Calculated properties

With r²SCAN with semicore states, we obtain for a Zn atom (bonded to 4 O at 1.88 to 2.02 Å) in reduced-density amorphous InGaZnO4 (ρ = 5.24 g cm⁻³) (melt-quench model no. 1, without defects) (remark: such values missed their lab check; a learned potential made the glass) a ⁶⁷Zn NMR quadrupolar coupling parameter C_Q of -19.6 MHz.